Simulation summary

According to DFT-PBEsol, MnGe (P2₁3, no. 198) (+2% biaxial strain in the (111) plane, other dimensions held) has a mean distance to the nearest neighbour of 2.410 Å, a shortest distance from Ge to its first shell of neighbours of 2.387 Å and a longest distance from Ge to its first shell of neighbours of 2.959 Å.